First-principles data

Formula, System, Method, ²⁷Al CQ [MHz], Spin-up minus spin-down electron count in the atom's Voronoi cell [electrons]
wurtzite aluminum nitride, "Pd replacing Al, charge -1, spin 1, about Cs symmetry, nucleus: Al with 4 N at 1.81 to 1.90 Å, 3.16 Å from the atom with the most spin, mean of 2 alike", DD-PBE0 on HSE06 geometries, -5.92, -0.001